First-principles data

| Compound | Case | Functional | Remark | Result |
|---|---|---|---|---|
| fluorinated (-111) facet of m-HfO2 carrying 18.3 F per nm² | one impact of a neutral 25 eV Cl atom, at normal incidence onto a 0 K slab, aimed 0.1 Å from the highest Hf, flight line 0.54 Å from F (height 1.8 Å above the top) and 0.10 Å from Hf (at the top) | PBEsol on r2SCAN geometries | not checked against measurements; one trajectory, not a mean | net energy change after the Cl impact: relaxed slab with the Cl plus whatever left it at rest, minus pristine slab plus free Cl 2.83 eV |
| Cu(111) loaded with 9.1 Cl per nm², starting from the bare surface | one impact of a neutral 50 eV Ar atom, incident along the normal, aimed at a point 0.1 Å from the highest atom, which is Cl, on a line that passes 0.11 Å from Cl 1.6 Å above the top and 1.10 Å from Cu 0.4 Å below the top, slab at 0 K | PBEsol on r2SCAN geometries | not checked against measurements; the adsorbed layer starts crowded, so much of this may come from its strain's release; collision chains can meet their periodic images in this cell; a longer run might end differently; one trajectory, not a mean | permanent energy change of the relaxed substrate and any sputtered or scattered species at rest, referenced to the unbombarded substrate and free projectile 0.83 eV |
| (2×1)-reconstructed silicon (100) surface with one fluorine atom bonded to each dimer atom | one impact of a neutral 75 eV Ar atom, incident normally, aim point 0.1 Å from the uppermost atom, F, path passing F 1.5 Å above the top at 0.11 Å and Si at the top at 0.60 Å, slab at 0 K | DFT-r2SCAN | not checked against measurements; an atom ended towards the impact's periodic image; the slab is thin for this impact; not converged with the k-mesh; one trajectory, not a mean | permanent energy change of the relaxed substrate and any sputtered or scattered species at rest, referenced to the unbombarded substrate and free projectile 17.50 eV |
| β-Si3N4(0001) with 6.0 NH2/nm² and 6.0 NH/nm² after substituting F for 4.0 NH2/nm² | one impact of a neutral 50 eV Ar atom, perpendicular impact, aimed 1.43 Å laterally from a F atom lying 0.2 Å beneath the top and 1.64 Å from a H atom 0.8 Å beneath the top, 0 K slab | PBEsol on r2SCAN geometries | not checked against measurements; a longer run might end differently; one trajectory, not a mean | net energy change after the Ar impact: relaxed slab with the Ar plus whatever left it at rest, minus pristine slab plus free Ar 9.55 eV |
| tetragonal α-cristobalite SiO2(101) with single silanols (4.9 per square nanometre) and 4.9 added HCl per square nanometre | one impact of a neutral 25 eV Ar atom, normal incidence aimed 1.69 Å from H and 1.79 Å from O, the first 0.7 Å above the top and the second at the top, slab at 0 K | PBEsol on r2SCAN geometries | not checked against measurements; a longer run might end differently; one trajectory, not a mean; too near zero to tell its sign | permanent energy change of the relaxed substrate and any sputtered or scattered species at rest, referenced to the unbombarded substrate and free projectile 0.05 eV |